First-principles data

crystal & symmetry & case & method & remark & result \\
\hline
Sn3Si5 & P-43m & - & DFT (r2SCAN) & without LO-TO splitting & highest zone-center phonon 428 cm⁻¹ \\
orthorhombic Ag2MnO4Si & #31 & - & PBE+U & - & largest spin moment on one atom 4.590 μB \\
tetragonal MoO12Re2W & #99 & (001) plane strained biaxially by +0.8% & CHGNet 0.3.0 (machine-learned potential) & - & volume 14 Å³ per atom \\
Pd2InAs & Pmn21 & - & PET-OMAD-S (machine-learned potential) & - & lowest optical phonon at the zone centre (negative if imaginary) 73.64 cm⁻¹ \\
NiAs-type AuSn & - & - & PBE+D3(BJ) & - & bulk modulus 84 GPa \\
monoclinic Al3GaO8Zn2 & #8 & +1.5% biaxial strain parallel to (001), zero out-of-plane strain & DFT-PBE & - & electron effective mass 0.28 electron masses \\
trigonal Al5CuNiPt2 & #156 & pressurized to 1.5 GPa & PET-MAD-S 1.6 (machine-learned potential) & - & volume 16 Å³ per atom \\
Pb2LaNbO6 & P4/mmm & - & DFT-PBEsol & - & volume 16 Å³ per atom \\
monoclinic AlAs3In2 & #9 & - & DFT-PBEsol & - & hole mass (harmonic mean over directions) 0.069 m_e \\
orthorhombic InNi2Sb & #31 & -4.5% strain along the [001] axis, no transverse cell relaxation & DFT-PBEsol & - & theoretical band gap 0.0 eV \\
hexagonal SnTi2 & #194 & - & DFT-PBEsol & doubtful & density of states within about 0.2 eV of the Fermi level 0.609 states/eV per atom \\
monoclinic lead diselenite & #14 & under uniaxial strain of -1% in the [010] direction & DFT (r2SCAN) & - & electron effective mass 1.66 electron masses \\
Na3AsSe4 & I-43m & - & DFT-PBEsol & - & elastic constant C44 5.05 GPa; Poisson's ratio (Hill average) 0.360; longitudinal speed of sound in a polycrystal 2.870 km/s; transverse speed of sound in a polycrystal 1.344 km/s; elastic Debye temperature 155.7 K \\
rhombohedral ordered Mg0.5Cd0.5Te & #160 & - & DFT-PBEsol & - & lowest optical phonon at the zone centre (negative if imaginary) 32.01 cm⁻¹ \\
tetragonal AsNi2SbZn2 & #99 & - & DFT (r2SCAN) & - & density of states within about 0.2 eV of the Fermi level 0.394 states/eV per atom \\
tetragonal Se8TaW & #89 & - & DFT-PBE & - & density of states within about 0.2 eV of the Fermi level 0.330 states/eV per atom; shear modulus (Hill average) 24.88 GPa; Young's modulus (Hill average) 63.57 GPa; elastic constant C11 79.59 GPa; elastic constant C12 42.71 GPa; elastic constant C13 12.29 GPa \\